When Sr2CrO3Cl (P4/nmm) is calculated with r²SCAN+U, the Néel temperature is 16 K, the mean-field critical temperature is 41 K, the paramagnetic Curie–Weiss temperature is -59 K, the total magnon bandwidth W_mag is 7.4 meV and the maximum magnon velocity v_max is 2.9 km s⁻¹.